* hexagonal NiSe: DFT (PBEsol) mean ρ0 × λ over crystal directions 8.306 10⁻¹⁶ Ω m², in-plane ρ0 × λ (⊥ c) 10.61 10⁻¹⁶ Ω m², product of resistivity and electron mean free path along the c direction 5.791 10⁻¹⁶ Ω m², Poisson's ratio from the Hill-averaged bulk and shear moduli 0.398, longitudinal sound velocity vl (polycrystalline) 4.791 km/s, polycrystalline transverse sound velocity 1.972 km/s
* In2PAs (P3m1): revTPSS calculated minimum direct band gap 0.216 eV
* rocksalt TiC (Fm-3m): DFT (PBEsol) formation energy -0.93 eV atom⁻¹ [measured: formation enthalpy = -184.1 kJ/mol (NaCl type, 298 K)]
* rutile OsO2, at 5 GPa: DFT (PBEsol) electronic density of states near the Fermi level (within about 0.2 eV) 0.456 states/eV per atom, Drude plasma energy ħω_p averaged over directions 3.519 eV, Drude ħω_p (ab-plane component) 3.565 eV, ωp ∥ c 3.424 eV, mean ρ0 × λ over crystal directions 15.09 10⁻¹⁶ Ω m², in-plane ρ0 × λ (⊥ c) 14.71 10⁻¹⁶ Ω m²